Calculated properties

PET-MAD-S 1.6 (machine-learned potential) predicts that the NbIr₃(3 1 1) surface (#221) (7.0 Å film) has a specific surface energy of 3.37 J m-2.
PET-OMAD-S (machine-learned potential) predicts that the RbHgSbSe₃(0 0 1) surface (#14) (12.6 Å film) has a specific surface energy of 0.26 J m-2.
MS1 predicts that the Sc₄CNO₂(1 0 0) surface (#139) (6.7 Å film) (remark: doubtful: it includes the strain energy of another functional's geometry) has a specific surface energy of 1.16 J m-2.
r²SCAN+D3(BJ) gives the CaY₂O₂(1 0 0) surface (#139) (9.7 Å film) a specific surface energy of 0.91 J m-2.
BLYP+D3 predicts that the LiCl₂(1 0 0) surface (#2) (14.0 Å film) (remark: doubtful: it includes the strain energy of another functional's geometry) has a specific surface energy of 0.27 J m-2.
MACE-MPA-0 (machine-learned potential) gives the Au₄Cu(1 0 1) surface (#139) (11.3 Å film) a specific surface energy of 0.95 J m-2. When Cu0.2Au0.8 (alloy) is measured, the mean surface energy is 1.14 J/m² (1123 K).
SevenNet-0 (machine-learned potential) predicts that the (001) surface of IrNi (I41/amd) (9.3 Å film) has a specific surface energy of 2.40 J m-2.
OFR2 predicts that the YNiP₂(1 0 0) surface (#119) (9.4 Å film) (remark: doubtful: it includes the strain energy of another functional's geometry) has a specific surface energy of 1.71 J m-2.
HSE06 gives the ScZrN₂(11-20) surface (#166) (8.0 Å film) (remark: doubtful: it includes the strain energy of another functional's geometry) a specific surface energy of 2.96 J m-2.
PBEsol gives the WRu₅(10-10) surface (#189) (12.2 Å film) a specific surface energy of 3.63 J m-2.
HSE06 predicts that the (10-10) surface of MgSc2N (P63/mmc) (5.5 Å film) (remark: doubtful: it includes the strain energy of another functional's geometry) has a specific surface energy of 1.30 J m-2.
r2SCAN gives the yttrium selenide fluoride(1 0 1) surface (#129) (10.1 Å film) a specific surface energy of 0.85 J m-2.
PBEsol gives the YPdAs(1 0 0) surface (#62) (10.4 Å film) a specific surface energy of 1.55 J m-2.
MACE-MPA-0 (machine-learned potential) gives the Zr₂MoCu(1 1 0) surface (#123) (4.7 Å film) a specific surface energy of 1.64 J m-2.
r2SCAN gives the AgZnGa(11-20) surface (#156) (5.8 Å film) a specific surface energy of 0.77 J m-2.
PBEsol predicts that the (010) surface of MgCd3Te4 (Cm) (11.5 Å film) has a specific surface energy of 0.26 J m-2.